Computed values

AM05 run on orthorhombic Ag3PSe4 (space group Pmn2_1, #31), Au dopant on an Ag site (site 2 of 2), 1 in 12 (remark: doubtful: it includes the strain energy of another functional's geometry) finished: energy of substitution = 0.3 eV
BEEF-vdW run on cubic Cs2PoI6 (space group Fm-3m, #225), Hf dopant on a Po site, 1 in 4 finished: energy of substitution = -3.4 eV